FeSeO4·H2O (space group #15) | HSE | computed least direct gap: 3.01 eV
Co2Pd6Cu intermetallic (space group #187) | r²SCAN | unscreened plasma energy of free electrons: 5.52 eV | least unscreened plasma energy over polarisations: 2.52 eV | lowest plasmon: 7.96 eV | plasmonic quality −ε1/ε2 at 633 nm: 0.52 | sunlight absorbed by an opaque piece: 30 % | daylight through a 10 nm film: 21 %
TiPtCu2 intermetallic (space group #11) | r²SCAN | unscreened plasma energy of free electrons: 3.69 eV | least unscreened plasma energy over polarisations: 3.37 eV | lowest plasmon: 12.51 eV | sunlight absorbed by an opaque piece: 44 % | daylight through a 10 nm film: 18 % | width of hyperbolic range: 0.00 eV
Sc2RhZn intermetallic (space group #51) | r²SCAN | interband ε2 (3 eV): 9.7 | interband ε2 (5 eV): 10
MnCoSn4 intermetallic (space group #87) | r²SCAN | formation energy: 0.07 eV per atom
orthorhombic PdSe2 (space group Pbca) | r2SCAN+rVV10 | shear modulus: 22.5 GPa | Young's modulus: 58.0 GPa | Poisson ratio: 0.29 | density: 6.69 g/cm³ | hydrostatic bulk modulus: 30.8 GPa | universal anisotropy index: 8.7 [experiment: density = 6.77 g/cm³ (distorted pyrite-type orthorhombic)]
YPd4Ga2Al intermetallic (space group #166) | r²SCAN | shear modulus: 45.5 GPa | Young's modulus: 121 GPa | Poisson ratio: 0.33 | density: 8.48 g/cm³ | hydrostatic bulk modulus: 115 GPa | universal anisotropy index: 0.47
calcium titanium niobium oxide (Ca2TiNbO6) (space group #11) | r2SCAN+U | electron density of states mass: 2.2 m_e | effective density of conduction states at 300 K: 8.1e+19 per cm³ | distance to the next conduction band of its spin: 0.08 eV | hole mass: 4.6 m_e | hole density of states mass: 8.0 m_e | effective density of valence states at 300 K: 5.7e+20 per cm³
Be2Cl6Te7 (space group #58) | r2SCAN+rVV10 | elastic constant (C44): 4.1 GPa | elastic constant (C55): 7.7 GPa | elastic constant (C66): 8.7 GPa
EuRhAl4Si2 (space group P4/mmm) | r²SCAN | nearest neighbours (Si–Si): 2.34 Å | nearest neighbours (Rh–Al): 2.50 Å | nearest neighbours (Eu–Si): 3.17 Å
barium copper fluoride (Ba2CuF6) (space group #12) | r²SCAN | formation energy: -3.40 eV per atom
strontium aluminum germanide (Sr2AlGe) (space group #11) | r²SCAN | resistivity times mean free path along worst axis: 79.9 ×10⁻¹⁶ Ω m²